DFT results

Within HSEsol, tetragonal TiPt<sub>9</sub>Pd<sub>2</sub> (P4/mmm) is found to have a density of states within about 0.4 eV of the Fermi level of 0.783 states/eV per atom.
the orthorhombic Sr<sub>2</sub>Sn<sub>2</sub>Bi (110) surface (Cmmm) (film thickness 8.7 Å) was studied in vdW-DF, where its work function equals 2.8 eV.
orthorhombic Ag<sub>2</sub>GeTe<sub>3</sub> (Cmc2<sub>1</sub>) was studied in HSE06, where its energy of formation equals -0.2 eV per atom.
the tetragonal LaUAs<sub>2</sub> (110) surface (P4/mmm) (film thickness 8.8 Å) was studied in HSE06, where its density of states within about 0.2 eV of the Fermi level equals 0.154 states/eV per atom, its spin polarisation near the Fermi level equals 70.24 % and its largest spin moment on one atom equals 2.527 μB.